| Formula | Functional | Remark | Harmonic free energy of adsorption at 10 Pa (200 °C) [eV] | Harmonic free energy of adsorption at 10 Pa (300 °C) [eV] | Harmonic free energy of adsorption at 10 Pa (400 °C) [eV] |
|---|---|---|---|---|---|
| NH3/RhAl(110) with mixed Al/Rh termination | optB88-vdW//rev-vdW-DF2 | the same calculation in rev-vdW-DF2 missed its lab check on binding energies | 0.28 | 0.49 | 0.71 |
| c-CH2CH2CH2CH2CH2 on CoAl(110) with mixed Al/Co termination | optB88-vdW//rev-vdW-DF2 | the same calculation in rev-vdW-DF2 missed its lab check on binding energies | 0.59 | 0.84 | 1.08 |
| Si3H8/NiSi(111) with mixed Ni/Si termination | optB88-vdW//rev-vdW-DF2 | the same calculation in rev-vdW-DF2 missed its lab check on binding energies; some starts fell apart, so it may be short-lived | 0.56 | 0.80 | 1.05 |
| Ir(CH2CHCH2)(CO)3/IrAl(110) with mixed Al/Ir termination | optB88-vdW//rev-vdW-DF2 | the same calculation in rev-vdW-DF2 missed its lab check on binding energies; some starts fell apart, so it may be short-lived | -1.91 | -1.59 | -1.26 |